Calculated properties

Rh4CoSi2 (space group R-3m) (120° spin-spiral state) was studied in HSE, where its theoretical E_gap equals 0.00 eV.
Within AM05, ZrW2NbC4 (space group C2/m) ((001) in-plane biaxial strain of +2.4%, no out-of-plane cell relaxation) is found to have a theoretical E_gap of 0.00 eV.